Computed values

CaNb$_{2}$IrPt (Fmm2) by DFT-PBEsol (remark: doubtful: the cell and its end members may not have kept one structure) => energy of mixing ΔE$_{mix}$ (reference states: CaNb$_{2}$Ir$_{2}$ and CaNb$_{2}$Pt$_{2}$, both in space group I4/mmm) 3.225 meV/atom